ωB97M-V/SMD//B3LYP-D4 predicts that the fourth transition state in the aqueous cleavage of the W-N bond of WO2(OH)-NHWO2OH (a cluster model of the oxidised surface of a nitride of W) by HO2⁻ (keeping its O-O bond) (3 further explicit waters, etchant at 1 mol/L, a path on which the metal first binds the new group; at this point: W-N breaks) has a Wiberg bond order between the central W and the leaving N of 0.06, an IAO-derived charge of the tungsten center of 2.08 e and an IAO charge on the leaving N of -0.97 e.